Relaxed structures from a DFT study of these cases:
- B on Si's site with added H near the interface of SiO2 on Si(001) (model 3)
- B on Si's site near the interface of SiO2 on Si(001) (model 3)

They can include metastable forms and reference structures, such as a clean host or a free molecule. Learned potentials proposed many of the starting structures, and made any amorphous part.

A periodic cell (BH7O69Si132, charge +1, net moment 1 μB), relaxed in r2SCAN:
209
Lattice="10.8886 0 0 0 10.8886 0 0.5359 0.1607 30.0152" pbc="T T T"
O 2.814 8.202 0.152
O 8.313 2.71 0.256
Si 4.39 4.074 0.599
Si 1.667 7.103 0.592
Si 3.94 9.322 0.607
Si 1.278 1.268 0.663
Si 9.143 9.08 0.725
Si 7.25 1.556 0.762
Si 9.421 3.779 0.848
Si 7.441 7.376 0.757
Si 2.824 5.404 1.835
Si 5.574 8.215 1.94
Si 2.825 0.044 1.951
Si 5.654 2.752 2.048
Si 8.298 5.524 1.976
Si 0.087 8.202 1.969
Si 8.308 10.837 2.087
Si 0.053 2.605 2.156
Si 4.207 6.772 3.244
Si 4.209 1.387 3.323
Si 1.477 4.094 3.301
Si 1.444 9.582 3.323
Si 6.948 4.17 3.381
Si 9.697 6.798 3.372
Si 6.834 9.578 3.397
Si 9.623 1.276 3.499
Si 2.838 8.168 4.628
Si 2.841 2.753 4.69
Si 8.274 2.753 4.747
Si 0.15 5.441 4.729
Si 5.538 5.487 4.721
Si 8.266 8.183 4.694
Si 5.52 0.053 4.762
Si 0.133 10.858 4.812
Si 1.48 1.398 6.08
Si 6.895 1.417 6.098
Si 4.186 4.12 6.067
Si 9.657 4.097 6.085
Si 1.497 6.837 6.051
Si 6.904 6.847 6.074
Si 4.153 9.538 6.051
Si 9.61 9.52 6.104
Si 2.838 5.488 7.447
Si 8.274 5.468 7.424
Si 5.532 8.213 7.438
Si 11 8.17 7.437
Si 2.818 10.91 7.438
Si 8.263 0.04 7.452
Si 11.002 2.741 7.463
Si 5.543 2.779 7.454
Si 4.171 1.41 8.772
Si 9.622 1.396 8.826
Si 1.474 4.118 8.795
Si 6.914 4.135 8.809
Si 9.633 6.819 8.783
Si 4.184 6.859 8.818
Si 1.443 9.561 8.795
Si 6.877 9.589 8.799
Si 8.253 8.195 10.111
Si 5.514 0.086 10.158
Si 2.842 2.768 10.163
Si 8.261 2.774 10.195
Si 5.562 5.503 10.177
Si 10.99 5.46 10.153
Si 2.804 8.226 10.182
Si 10.986 10.916 10.182
Si 1.485 1.404 11.51
Si 6.835 1.456 11.543
Si 4.204 4.139 11.526
Si 9.643 4.133 11.548
Si 1.444 6.822 11.511
Si 6.925 6.873 11.527
Si 9.581 9.538 11.485
Si 4.15 9.64 11.523
Si 10.9 8.131 12.84
Si 5.544 8.282 12.825
Si 8.18 10.9 12.802
Si 11.032 2.755 12.871
Si 2.847 5.495 12.877
Si 8.286 5.514 12.912
Si 2.813 0.097 12.954
Si 5.53 2.846 12.988
Si 9.561 1.364 14.064
Si 1.372 9.497 14.11
Si 1.512 4.124 14.24
Si 4.203 6.949 14.172
Si 6.921 4.258 14.34
Si 6.828 9.624 14.26
Si 4.162 1.495 14.374
Si 9.584 6.857 14.351
Si 10.815 10.777 15.399
Si 8.352 2.759 15.501
Si 2.764 8.248 15.492
Si 11.041 5.452 15.611
Si 5.54 0.126 15.689
Si 5.736 5.906 15.656
Si 8.127 8.222 15.692
Si 3.035 3.073 15.76
O 1.01 0.915 16.084
B 6.574 7.442 16.664
Si 10.073 3.684 16.806
Si 7.251 1.274 16.929
Si 4.201 4.744 16.898
Si 1.745 6.643 16.875
Si 4.015 9.65 16.851
Si 9.313 9.796 16.952
Si 0.807 2.032 17.241
O 2.315 2.651 17.222
O 8.325 0.134 17.437
O 2.956 5.684 17.424
H 3.15 10.494 17.727
Si 5.512 8.408 18.132
O 6.808 2.2 18.198
H 9.606 4.05 18.157
O 4.971 4.107 18.181
O 1.034 7.328 18.163
O 9.913 9.057 18.291
O 0.351 1.199 18.548
Si 6.304 3.568 18.913
O 7.457 4.727 18.939
O 9.583 6.483 19.02
Si 10.606 7.753 18.984
O 6.134 9.69 19.008
H 7.272 7.209 19.299
O 4.862 7.411 19.279
Si 8.125 6.061 19.612
Si 10.99 1.229 20.143
O 5.882 3.177 20.409
O 4.828 0.722 20.519
O 9.404 1.175 20.5
O 11.095 8.17 20.466
Si 5.784 10.3 20.484
O 0.744 2.602 20.652
O 0.782 10.787 20.789
Si 4.738 7.55 20.899
O 3.333 2.792 21.036
Si 4.823 2.215 21.172
O 8.243 5.873 21.217
O 7.143 10.789 21.173
O 3.232 7.161 21.342
O 5.066 9.09 21.3
O 1.767 4.903 21.358
Si 11.01 9.457 21.445
Si 8.638 0.245 21.593
Si 1.883 3.285 21.56
O 5.771 6.56 21.655
O 9.439 9.735 21.72
Si 2.496 6.04 22.241
Si 7.089 5.943 22.36
O 5.326 2.248 22.717
O 6.848 4.45 22.915
O 0.838 9.146 22.851
O 8.646 1.006 23.01
O 1.578 2.802 23.068
O 3.634 5.258 23.095
O 1.484 6.682 23.32
O 7.551 6.91 23.576
Si 6.105 3.262 23.717
H 1.862 3.32 23.828
Si 0.693 7.949 23.928
O 10.04 7.543 24.137
Si 8.109 1.122 24.519
O 7.131 2.403 24.618
Si 3.895 5.027 24.661
O 5.082 3.95 24.763
Si 8.626 7.124 24.766
O 7.314 10.648 24.92
O 2.552 4.345 25.279
O 1.297 8.415 25.344
O 4.228 6.439 25.356
O 9.382 1.382 25.486
O 8.77 5.701 25.546
O 5.564 8.722 25.743
H 2.781 10.441 25.735
O 8.122 8.286 25.793
Si 7.001 9.452 25.966
O 0.779 2.651 26.187
Si 4.639 7.575 26.431
Si 2.15 9.297 26.4
Si 10.183 2.164 26.642
Si 2.043 3.561 26.599
O 9.372 3.518 27.042
Si 9.027 5.107 27.022
O 3.308 8.306 27.004
O 3.23 2.636 27.178
O 5.428 4.126 27.433
O 6.987 10.138 27.446
O 5.473 6.805 27.602
O 1.162 9.865 27.565
O 5.418 1.416 27.721
O 1.706 4.68 27.709
O 10.268 5.962 27.655
O 10.384 1.095 27.853
O 7.702 5.348 27.912
Si 4.633 2.808 27.951
Si 6.112 5.418 28.143
Si 6.183 0.2 28.475
Si 11.064 10.683 28.55
Si 0.625 5.496 28.575
O 9.942 9.673 29.163
O 1.4 6.73 29.278
H 7.684 7.315 29.34
O 5.11 10.176 29.285
O 7.228 0.901 29.487
O 4.393 3.106 29.539
H 2.317 2.354 29.656
O 10.906 4.482 29.667
O 5.816 5.315 29.745
O 0.968 0.275 29.88

A periodic cell (BH7O69Si132, charge -1, net moment 1 μB), relaxed in r2SCAN:
209
Lattice="10.8886 0 0 0 10.8886 0 0.5359 0.1607 30.0152" pbc="T T T"
O 2.81 8.205 0.144
O 8.301 2.718 0.246
Si 4.387 4.074 0.619
Si 1.667 7.106 0.609
Si 3.933 9.324 0.62
Si 1.278 1.276 0.682
Si 9.146 9.083 0.744
Si 7.245 1.561 0.775
Si 7.44 7.385 0.772
Si 9.407 3.781 0.863
Si 2.817 5.405 1.833
Si 5.567 8.221 1.943
Si 2.822 0.046 1.956
Si 8.294 5.527 1.981
Si 0.088 8.201 1.974
Si 5.652 2.753 2.053
Si 8.302 10.844 2.083
Si 10.922 2.605 2.161
Si 4.203 1.392 3.334
Si 1.468 4.094 3.305
Si 4.201 6.774 3.253
Si 1.438 9.586 3.338
Si 6.944 4.174 3.394
Si 9.692 6.802 3.381
Si 6.828 9.586 3.401
Si 9.613 1.275 3.514
Si 2.832 8.171 4.625
Si 2.833 2.759 4.687
Si 8.268 2.755 4.746
Si 0.144 5.444 4.729
Si 5.529 5.489 4.72
Si 8.259 8.191 4.688
Si 5.515 0.057 4.762
Si 0.126 10.863 4.813
Si 1.473 1.405 6.084
Si 6.888 1.422 6.104
Si 4.176 4.124 6.074
Si 9.649 4.1 6.088
Si 1.491 6.841 6.056
Si 6.896 6.855 6.071
Si 4.147 9.54 6.054
Si 9.603 9.524 6.109
Si 8.257 0.045 7.448
Si 5.534 2.783 7.448
Si 2.83 5.493 7.444
Si 8.263 5.478 7.407
Si 5.527 8.218 7.433
Si 10.991 8.174 7.43
Si 2.81 10.916 7.426
Si 10.996 2.747 7.458
Si 4.163 1.41 8.77
Si 9.615 1.404 8.827
Si 1.464 4.123 8.799
Si 6.906 4.147 8.798
Si 9.621 6.822 8.777
Si 4.179 6.864 8.821
Si 1.438 9.566 8.789
Si 6.87 9.593 8.802
Si 5.505 0.091 10.149
Si 10.972 5.467 10.14
Si 8.247 8.197 10.105
Si 2.836 2.769 10.151
Si 8.251 2.793 10.177
Si 5.558 5.508 10.17
Si 2.798 8.234 10.172
Si 10.982 10.919 10.17
Si 1.48 1.406 11.505
Si 6.826 1.479 11.521
Si 4.194 4.141 11.519
Si 9.63 4.143 11.548
Si 1.423 6.832 11.494
Si 6.917 6.879 11.53
Si 9.574 9.548 11.477
Si 4.149 9.639 11.524
Si 2.834 5.512 12.842
Si 10.889 8.138 12.831
Si 5.538 8.287 12.827
Si 8.159 10.918 12.762
Si 2.809 0.098 12.947
Si 11.022 2.759 12.852
Si 8.277 5.521 12.919
Si 5.524 2.854 12.979
Si 9.552 1.358 14.038
Si 1.374 9.491 14.108
Si 1.514 4.127 14.212
Si 4.209 6.917 14.16
Si 6.862 9.623 14.24
Si 4.169 1.486 14.373
Si 6.898 4.267 14.35
Si 9.573 6.88 14.359
Si 10.799 10.77 15.378
Si 8.341 2.753 15.472
Si 2.78 8.238 15.476
Si 11.039 5.453 15.579
Si 5.544 0.099 15.679
Si 3.035 3.077 15.735
Si 5.742 5.938 15.661
Si 8.081 8.217 15.687
O 0.982 0.916 16.076
B 6.596 7.409 16.702
Si 10.058 3.691 16.772
Si 1.748 6.634 16.847
Si 7.251 1.268 16.909
Si 4.212 4.749 16.864
Si 4.018 9.63 16.869
Si 9.292 9.778 16.915
Si 0.792 2.049 17.214
O 2.302 2.658 17.197
O 8.332 0.136 17.432
O 2.953 5.673 17.41
H 3.111 10.512 17.667
H 9.583 4.064 18.12
O 1.021 7.299 18.147
Si 5.531 8.376 18.106
O 6.821 2.205 18.188
O 4.958 4.098 18.168
O 9.913 9.056 18.271
O 0.358 1.232 18.548
Si 6.295 3.568 18.893
O 7.439 4.731 18.973
O 9.568 6.481 19.034
Si 10.594 7.746 18.951
O 6.157 9.659 19.019
O 4.862 7.401 19.289
H 7.268 7.233 19.443
Si 8.112 6.066 19.634
Si 10.981 1.232 20.13
O 5.864 3.16 20.393
O 11.095 8.165 20.44
O 4.82 0.696 20.514
O 9.395 1.171 20.494
Si 5.788 10.277 20.472
O 0.722 2.594 20.692
O 0.771 10.786 20.777
Si 4.752 7.54 20.895
O 3.32 2.76 21.042
Si 4.818 2.192 21.152
O 8.262 5.828 21.245
O 7.13 10.796 21.19
O 5.08 9.077 21.319
O 1.776 4.891 21.363
O 3.244 7.156 21.361
Si 11.001 9.447 21.414
Si 8.633 0.237 21.581
Si 1.881 3.273 21.571
O 5.774 6.545 21.673
O 9.431 9.724 21.702
Si 2.501 6.034 22.241
Si 7.096 5.925 22.364
O 5.321 2.23 22.704
O 0.827 9.137 22.827
O 6.837 4.439 22.936
O 8.66 0.988 23.009
O 1.591 2.808 23.09
O 3.628 5.245 23.106
O 1.478 6.673 23.316
O 7.551 6.894 23.588
Si 6.091 3.239 23.711
H 1.866 3.344 23.841
Si 0.691 7.949 23.911
O 10.04 7.545 24.144
Si 8.115 1.11 24.513
O 7.121 2.377 24.609
Si 3.897 5.012 24.668
O 5.062 3.912 24.764
Si 8.627 7.115 24.772
O 7.33 10.632 24.924
O 2.547 4.356 25.298
O 1.305 8.426 25.32
O 4.253 6.423 25.357
O 9.385 1.389 25.48
O 8.782 5.694 25.55
O 5.566 8.717 25.749
H 2.794 10.437 25.746
O 8.121 8.274 25.804
Si 7.005 9.446 25.977
O 0.78 2.655 26.197
Si 4.645 7.565 26.434
Si 2.15 9.291 26.397
Si 10.183 2.16 26.646
Si 2.042 3.565 26.617
O 9.369 3.513 27.045
Si 9.032 5.104 27.031
O 3.303 8.288 26.99
O 3.234 2.638 27.182
O 5.431 4.125 27.433
O 6.984 10.14 27.449
O 5.475 6.801 27.607
O 1.154 9.856 27.552
O 5.415 1.413 27.718
O 1.705 4.679 27.726
O 10.275 5.958 27.655
O 10.382 1.081 27.843
O 7.702 5.348 27.91
Si 4.637 2.809 27.961
Si 6.113 5.414 28.156
Si 6.179 0.201 28.487
Si 0.623 5.497 28.596
Si 11.069 10.677 28.556
O 9.95 9.672 29.17
O 1.395 6.734 29.285
O 5.104 10.175 29.284
H 7.689 7.326 29.351
O 7.224 0.91 29.487
O 4.398 3.109 29.542
H 2.316 2.373 29.684
O 10.893 4.477 29.669
O 5.817 5.31 29.75
O 0.992 0.285 29.859

A periodic cell (BH7O69Si132, charge -2), relaxed in r2SCAN:
209
Lattice="10.8886 0 0 0 10.8886 0 0.5359 0.1607 30.0152" pbc="T T T"
O 2.808 8.204 0.144
O 8.301 2.716 0.249
Si 4.384 4.073 0.645
Si 1.666 7.109 0.632
Si 3.929 9.32 0.641
Si 1.285 1.278 0.71
Si 7.246 1.565 0.799
Si 7.443 7.386 0.799
Si 9.141 9.083 0.766
Si 9.405 3.773 0.886
Si 2.814 5.406 1.845
Si 2.824 0.041 1.972
Si 8.3 5.524 1.993
Si 0.083 8.204 1.987
Si 5.565 8.223 1.955
Si 5.655 2.755 2.07
Si 8.3 10.843 2.096
Si 10.92 2.597 2.178
Si 4.203 1.392 3.346
Si 1.47 4.088 3.313
Si 4.2 6.774 3.264
Si 6.948 4.175 3.408
Si 9.695 6.799 3.395
Si 1.438 9.582 3.351
Si 6.828 9.585 3.414
Si 9.609 1.27 3.532
Si 2.832 8.167 4.625
Si 2.832 2.758 4.686
Si 8.266 2.756 4.745
Si 0.146 5.437 4.728
Si 5.528 5.49 4.722
Si 8.26 8.19 4.681
Si 5.516 0.057 4.765
Si 0.126 10.859 4.818
Si 1.473 1.406 6.084
Si 6.888 1.425 6.104
Si 4.173 4.123 6.073
Si 9.649 4.096 6.087
Si 1.491 6.838 6.054
Si 6.896 6.86 6.068
Si 4.146 9.538 6.052
Si 9.6 9.52 6.108
Si 8.255 0.044 7.438
Si 10.995 2.747 7.449
Si 5.532 2.782 7.437
Si 2.83 5.492 7.437
Si 8.262 5.476 7.393
Si 5.527 8.219 7.422
Si 10.991 8.17 7.417
Si 2.81 10.914 7.417
Si 4.167 1.406 8.76
Si 9.616 1.401 8.818
Si 1.466 4.118 8.79
Si 6.91 4.141 8.784
Si 9.623 6.818 8.765
Si 4.184 6.862 8.813
Si 1.439 9.561 8.778
Si 6.872 9.589 8.794
Si 5.51 0.09 10.14
Si 2.839 2.765 10.139
Si 10.971 5.464 10.127
Si 8.249 8.193 10.091
Si 8.251 2.792 10.163
Si 5.563 5.504 10.155
Si 2.799 8.231 10.161
Si 10.983 10.914 10.156
Si 1.478 1.406 11.49
Si 6.825 1.483 11.51
Si 4.197 4.137 11.504
Si 9.628 4.142 11.536
Si 1.419 6.832 11.479
Si 6.916 6.879 11.516
Si 9.575 9.544 11.464
Si 4.148 9.64 11.514
Si 11.021 2.758 12.834
Si 2.835 5.511 12.824
Si 10.89 8.139 12.817
Si 5.537 8.283 12.814
Si 8.155 10.911 12.75
Si 2.807 0.099 12.934
Si 8.277 5.521 12.908
Si 5.526 2.855 12.965
Si 9.555 1.353 14.023
Si 4.211 6.914 14.148
Si 1.375 9.489 14.098
Si 1.517 4.122 14.195
Si 6.858 9.612 14.236
Si 6.9 4.264 14.341
Si 9.578 6.878 14.349
Si 4.172 1.486 14.36
Si 10.796 10.763 15.366
Si 8.345 2.749 15.457
Si 2.783 8.236 15.465
Si 11.044 5.448 15.563
Si 5.545 0.096 15.669
Si 3.037 3.077 15.719
Si 5.746 5.941 15.653
Si 8.08 8.206 15.683
O 0.975 0.898 16.09
B 6.57 7.431 16.672
Si 10.061 3.688 16.757
Si 4.212 4.749 16.85
Si 1.75 6.63 16.833
Si 7.254 1.266 16.894
Si 4.014 9.632 16.859
Si 9.289 9.774 16.902
Si 0.793 2.049 17.207
O 2.304 2.655 17.184
O 8.331 0.133 17.429
O 2.956 5.673 17.406
H 3.106 10.51 17.665
H 9.587 4.063 18.107
O 1.021 7.293 18.139
Si 5.523 8.378 18.098
O 6.825 2.203 18.18
O 4.959 4.099 18.16
O 9.913 9.057 18.265
O 0.367 1.253 18.56
Si 6.295 3.567 18.879
Si 10.597 7.746 18.939
O 7.439 4.731 18.97
O 9.568 6.483 19.033
O 6.155 9.657 19.02
O 4.862 7.404 19.292
H 7.265 7.233 19.434
Si 8.111 6.067 19.628
Si 10.982 1.238 20.137
O 5.867 3.16 20.383
O 11.1 8.164 20.43
O 4.817 0.698 20.514
O 9.395 1.174 20.501
Si 5.786 10.278 20.468
O 0.719 2.592 20.722
O 0.767 10.787 20.778
Si 4.753 7.543 20.896
O 3.323 2.766 21.037
Si 4.821 2.196 21.146
O 8.261 5.833 21.241
O 7.126 10.8 21.19
O 5.076 9.082 21.32
O 1.775 4.89 21.384
O 3.247 7.155 21.369
Si 10.998 9.444 21.405
Si 8.631 0.233 21.581
Si 1.888 3.272 21.585
O 5.777 6.554 21.679
O 9.425 9.716 21.687
Si 2.504 6.037 22.254
Si 7.1 5.93 22.365
O 5.322 2.237 22.698
O 0.819 9.136 22.822
O 6.84 4.442 22.933
O 8.665 0.969 23.016
O 1.621 2.802 23.107
O 3.631 5.25 23.12
O 1.481 6.681 23.326
O 7.561 6.894 23.591
Si 6.095 3.241 23.708
H 1.895 3.339 23.858
Si 0.691 7.958 23.917
O 10.042 7.552 24.156
Si 8.118 1.105 24.52
O 7.127 2.377 24.599
Si 3.902 5.012 24.682
O 5.068 3.912 24.764
Si 8.629 7.118 24.784
O 7.327 10.634 24.937
O 2.553 4.355 25.31
O 1.311 8.447 25.317
O 4.261 6.424 25.365
O 9.389 1.393 25.48
O 8.786 5.698 25.56
O 8.118 8.278 25.811
O 5.565 8.719 25.764
H 2.807 10.441 25.769
Si 7.002 9.451 25.997
O 0.782 2.655 26.203
Si 2.151 9.297 26.413
Si 4.646 7.563 26.451
Si 2.042 3.566 26.633
Si 10.185 2.16 26.656
O 9.368 3.513 27.042
Si 9.034 5.105 27.045
O 3.298 8.281 26.995
O 3.234 2.639 27.192
O 5.427 4.126 27.44
O 6.981 10.146 27.464
O 5.477 6.799 27.618
O 1.149 9.858 27.557
O 5.412 1.412 27.729
O 1.699 4.682 27.734
O 10.277 5.956 27.667
O 10.38 1.077 27.844
O 7.698 5.344 27.911
Si 4.636 2.808 27.98
Si 6.112 5.41 28.175
Si 6.175 0.204 28.512
Si 0.62 5.495 28.621
Si 11.069 10.679 28.574
O 9.955 9.675 29.187
O 1.396 6.731 29.301
O 5.099 10.173 29.297
H 7.685 7.317 29.379
O 7.218 0.919 29.501
O 4.399 3.112 29.554
H 2.326 2.384 29.721
O 10.886 4.469 29.679
O 5.817 5.304 29.763
O 1.006 0.299 29.857

A periodic cell (BH7O69Si132), relaxed in r2SCAN:
209
Lattice="10.8886 0 0 0 10.8886 0 0.5359 0.1607 30.0152" pbc="T T T"
O 2.804 8.183 0.14
O 8.309 2.693 0.237
Si 4.41 4.095 0.619
Si 1.649 7.088 0.591
Si 3.928 9.305 0.61
Si 1.288 1.288 0.703
Si 9.144 9.098 0.741
Si 7.244 1.547 0.767
Si 9.421 3.769 0.816
Si 7.452 7.375 0.763
Si 2.819 5.4 1.834
Si 5.572 8.205 1.937
Si 2.827 0.028 1.958
Si 8.318 5.513 1.965
Si 0.09 8.198 1.966
Si 5.675 2.762 2.055
Si 8.297 10.838 2.099
Si 10.922 2.612 2.163
Si 4.22 1.38 3.327
Si 1.482 4.08 3.313
Si 4.215 6.757 3.258
Si 1.453 9.565 3.343
Si 6.978 4.161 3.401
Si 9.707 6.785 3.378
Si 6.834 9.559 3.41
Si 9.625 1.267 3.519
Si 2.847 8.15 4.637
Si 2.848 2.735 4.693
Si 0.158 5.427 4.737
Si 5.551 5.468 4.727
Si 8.271 8.161 4.697
Si 5.525 0.037 4.768
Si 8.287 2.737 4.765
Si 0.141 10.846 4.817
Si 1.496 1.375 6.101
Si 6.906 1.392 6.115
Si 4.199 4.094 6.081
Si 9.675 4.074 6.109
Si 1.511 6.814 6.069
Si 6.92 6.822 6.098
Si 4.166 9.516 6.071
Si 9.622 9.495 6.113
Si 8.291 5.439 7.446
Si 11.009 8.144 7.442
Si 5.553 2.749 7.463
Si 11.02 2.715 7.48
Si 2.851 5.459 7.455
Si 5.546 8.188 7.456
Si 2.832 10.885 7.455
Si 8.276 10.898 7.458
Si 4.193 1.378 8.801
Si 9.638 1.357 8.842
Si 1.496 4.087 8.823
Si 6.931 4.09 8.829
Si 4.202 6.819 8.841
Si 9.659 6.789 8.81
Si 1.458 9.523 8.811
Si 6.898 9.56 8.826
Si 8.27 8.156 10.133
Si 5.539 0.058 10.185
Si 2.865 2.736 10.186
Si 8.273 2.722 10.211
Si 11.016 5.431 10.18
Si 5.581 5.455 10.192
Si 2.819 8.187 10.196
Si 11 10.87 10.192
Si 1.502 1.357 11.518
Si 6.942 6.821 11.55
Si 9.601 9.492 11.515
Si 4.176 9.592 11.536
Si 6.867 1.407 11.602
Si 4.238 4.092 11.57
Si 9.653 4.091 11.555
Si 1.486 6.776 11.557
Si 5.557 8.226 12.837
Si 11.043 2.713 12.855
Si 8.288 5.446 12.935
Si 2.916 5.467 12.93
Si 10.919 8.083 12.869
Si 8.203 10.829 12.858
Si 5.566 2.813 13.05
Si 2.836 10.936 12.952
Si 9.583 1.341 14.082
Si 1.406 9.452 14.123
Si 1.54 4.06 14.218
Si 4.288 6.911 14.271
Si 6.864 9.496 14.307
Si 4.192 1.412 14.395
Si 6.94 4.25 14.445
Si 9.622 6.748 14.37
Si 10.851 10.752 15.378
Si 8.363 2.702 15.547
Si 2.771 8.192 15.527
Si 11.074 5.355 15.61
Si 3.051 3.015 15.725
Si 8.167 8.087 15.738
Si 5.549 10.892 15.71
Si 5.833 5.958 15.836
O 1.053 0.828 16.135
Si 10.103 3.616 16.831
Si 7.248 1.163 16.917
Si 4.212 4.693 16.861
Si 1.746 6.566 16.881
Si 4.027 9.547 16.927
Si 9.362 9.733 16.902
Si 0.844 1.989 17.246
O 2.348 2.617 17.207
H 7.054 8.352 17.2
O 2.976 5.628 17.426
B 6.822 7.135 17.359
O 8.317 10.9 17.415
H 3.175 10.425 17.78
O 4.903 3.928 18.117
O 6.759 2.022 18.217
H 9.704 4.004 18.199
O 1.006 7.195 18.183
O 10.001 9.059 18.253
Si 5.394 8.319 18.352
O 0.369 1.206 18.577
O 7.425 4.579 18.703
Si 6.268 3.444 18.822
O 9.42 6.513 18.813
Si 7.818 6.16 18.95
Si 10.548 7.677 18.923
O 6.036 9.616 19.185
O 4.742 7.365 19.52
Si 10.941 1.14 20.152
O 5.86 3.179 20.349
O 10.98 8.026 20.442
O 9.342 1.051 20.47
O 4.791 0.767 20.608
O 7.577 6.363 20.58
Si 5.675 10.302 20.624
O 0.718 10.656 20.719
O 0.669 2.478 20.781
O 3.281 2.848 20.994
Si 4.514 7.611 21.116
Si 4.78 2.296 21.164
O 7.063 10.715 21.317
O 1.603 4.847 21.424
O 4.821 9.176 21.435
Si 10.95 9.335 21.394
O 2.996 7.183 21.465
Si 8.601 0.147 21.607
Si 1.827 3.232 21.604
O 9.387 9.628 21.708
O 5.493 6.706 22.021
Si 6.997 6.118 22.085
Si 2.325 5.983 22.319
O 6.982 4.557 22.558
O 5.288 2.455 22.701
O 0.848 9.057 22.767
O 8.714 0.918 23.012
O 1.639 2.724 23.123
O 3.499 5.189 23.1
O 7.776 6.937 23.255
O 1.347 6.59 23.448
Si 6.242 3.48 23.532
H 2.088 3.17 23.847
Si 0.693 7.978 23.956
O 10.042 7.697 24.259
O 7.263 2.575 24.399
Si 8.101 1.194 24.47
O 5.368 4.309 24.619
Si 3.958 5.082 24.636
Si 8.58 7.187 24.639
O 7.174 10.812 24.918
O 2.786 4.186 25.323
O 4.089 6.54 25.306
O 1.384 8.54 25.285
O 9.35 1.407 25.477
O 8.684 5.79 25.477
O 7.937 8.348 25.584
O 5.431 8.821 25.716
H 2.832 10.543 25.844
Si 6.883 9.541 25.894
O 0.777 2.676 26.148
Si 4.559 7.631 26.411
Si 2.151 9.383 26.43
Si 10.17 2.212 26.608
Si 2.057 3.544 26.614
O 9.357 3.583 26.938
Si 8.971 5.164 26.946
O 3.257 8.35 27.059
O 3.135 2.583 27.337
O 5.308 4.125 27.404
O 6.947 10.143 27.409
O 5.424 6.808 27.518
O 1.095 9.917 27.54
O 1.653 4.753 27.6
O 10.202 6.001 27.626
O 5.4 1.416 27.72
O 10.357 1.164 27.84
O 7.624 5.335 27.82
Si 4.592 2.788 28.001
Si 6.04 5.418 28.086
Si 6.167 0.194 28.475
Si 0.574 5.511 28.532
Si 11.033 10.752 28.552
O 9.924 9.741 29.182
O 1.357 6.714 29.279
H 7.702 7.295 29.345
O 5.099 10.162 29.28
O 7.216 0.888 29.485
O 4.446 3.079 29.59
O 10.876 4.444 29.587
O 5.775 5.333 29.692
O 0.982 0.345 29.845
H 2.359 2.415 29.755
